Simulation summary

hybrid DFT (HSE06) gives a complex of one nitrogen vacancy and 2 hydrogen atoms near the interface of Al$_{2}$O$_{3}$ on GaN(0001) (in the GaN, 6.2 Å away from interface 2 with Al$_{2}$O$_{3}$, nitrogen face (000-1)) (remark: one site in one model; shallow levels aren't counted; the passivant doesn't stay bonded at the defect) a stable charge with the Fermi level at the VBM of GaN of 3 e and a stable charge with the Fermi level at the CBM of GaN of -1 e.

hybrid DFT (HSE06) predicts that an N vacancy with added F near the interface of Si3N4 on the polar faces of GaN (3.4 Å into the amorphous Si3N4 from interface 1, the Ga face, (0001), of GaN against Si3N4) (remark: one site in one model; shallow levels aren't counted) has a stable charge with the Fermi level at the VBM of GaN of 2 e and a stable charge with the Fermi level at the CBM of GaN of 0.00 e.